DFT results

TiMoCN [P-3m1], zirconium-on-titanium substitution (next to 6 N), 1 in 8 by r²SCAN → substitution energy E_sub 0.6 eV